Computed values

| formula | space group | theory | depth of the self-trapped hole's level [eV] | hole self-trapping energy [eV] | depth of the level of a hole self-trapped on O [eV] |
|---|---|---|---|---|---|
| indium titanium oxide In$_{2}$Ti$_{2}$O$_{7}$ | C2/m | r²SCAN | 1.70 | 0.47 | 1.70 |